| Compound | Symmetry | Case | Functional | Remark | Strain energy per atom [meV per atom] | τ [GPa] |
|---|---|---|---|---|---|---|
| trigonal ZrSnPtS6 (zirconium tin platinum sulfide) | P3m1 | sheared by +2.25% between the [1-100] and [0001] axes | PET-OMAD-S+D3(BJ) (machine-learned potential) | doubtful: it relaxed to a cell whose proportions differ from the given one's by over 8% | 0.686 | 0.484 |